Q: What does SevenNet-l3i5 (machine-learned potential) give for a sheet of Hf2S2SeTe (+2.4% biaxial strain in its plane)?
A: The E(ε) − E(0) is 9.983 meV atom⁻¹ and the avg. in-plane σ2D (tension > 0) is 1.575 N/m.

Q: What does rigid-ion Morse (force field) give for ordered ZrSn0.5Si0.5O4 (I-4m2) ((001) plane strained biaxially by +1%)?
A: The E(ε) − E(0) is 3.421 meV atom⁻¹ and the ⟨σ∥⟩ (tension positive) is 4.429 GPa.

Task: estimate the EAM (force field) result for Ti2CuAl (P4/mmm) (+3.6% shear deformation between [001] and [110]).
Answer: E(ε) − E(0) 2.951 meV atom⁻¹ and τ_shear 1.631 GPa

Q: What does PBE give for SnF2 (P4_12_12) ([100] axis strained uniaxially by -1.6%)?
A: The E(ε) − E(0) is 0.124 meV atom⁻¹ and the uniaxial stress σ (positive in tension) is -0.115 GPa.

Task: estimate the SevenNet-l3i5 (machine-learned potential) result for alpha-CsSnI3 (Pm-3m) (-2% uniaxial strain along [001]).
Answer: E(ε) − E(0) 2.017 meV atom⁻¹ and uniaxial stress σ (positive in tension) -0.661 GPa

Q: What does LDA give for δ′-Ti2N (I4_1/amd) ((001) plane strained biaxially by +3%) (remark: doubtful: it includes the strain energy of another functional's geometry)?
A: The E(ε) − E(0) is 44.70 meV atom⁻¹.

Q: What does CHGNet 0.3.0 (machine-learned potential) give for W2MoO9 (P-3m1) (+0.8% uniaxial strain along [0001])?
A: The E(ε) − E(0) is 0.399 meV atom⁻¹ and the uniaxial stress σ (positive in tension) is 1.078 GPa.

Q: What does PBEsol give for K2TiF6 (P-3m1) (+1.5% shear strain between [11-20] and [1-100])?
A: The E(ε) − E(0) is 0.200 meV atom⁻¹ and the τ_shear is 0.270 GPa.

Task: estimate the PET-OMat-S (machine-learned potential) result for antiperovskite Cr3GaN (Pm-3m) (+2% biaxial strain in (001), no Poisson relaxation).
Answer: E(ε) − E(0) 11.46 meV atom⁻¹ and ⟨σ∥⟩ (tension positive) 7.515 GPa

Q: What does MACE-MPA-0 (machine-learned potential) give for Cu2NiSn (Pm) ([100] axis strained uniaxially by +0.5%)?
A: The E(ε) − E(0) is 0.120 meV atom⁻¹ and the uniaxial stress σ (positive in tension) is 0.554 GPa.

Task: estimate the PBE result for ordered Hf0.5Zr0.5NbO4 (P2/m) (ε = +3% along [010], all other strain components zero).
Answer: E(ε) − E(0) 9.618 meV atom⁻¹ and uniaxial stress σ (positive in tension) 10.08 GPa

Q: What does GFN1-xTB (tight binding) give for CoNi3Si8 (C2/m) (+1.5% biaxial strain in (010), no Poisson relaxation)?
A: The E(ε) − E(0) is 4.751 meV atom⁻¹ and the ⟨σ∥⟩ (tension positive) is 3.110 GPa.